DFT results

Compound & Symmetry & Theory & TASK-calculated energy separation between the lowest direct gap and the fundamental gap [eV] \\
\hline
Cd2Ga4SiP4S4 & P-4 & TASK & 0.02 \\
Cd3HgAs2Br2 & P2/m, #10 & TASK & 0.04 \\
BeLu2O4 & Pnma, #62 & TASK & 0.00 \\
Sc2MgO4 & Fd-3m, #227 & TASK & 0.00 \\
LaGaN2 & I-42d & TASK & 0.21 \\
AlGa3TeSe3 & P3m1, #156 & TASK & 0.47 \\
AlZnY2SiAsO2 & R3m, #160 & TASK & 0.45 \\
Si6As8Se3 & P31m, #157 & TASK & 0.02 \\
cubic gallium mononitride & - & TASK & 0.00 \\
chalcopyrite CuBSe2 & - & TASK & 0.00 \\
Sn7ZnO8 & R3, #146 & TASK & 0.00 \\
Ca2BeN2 & I4/mmm & TASK & 0.04 \\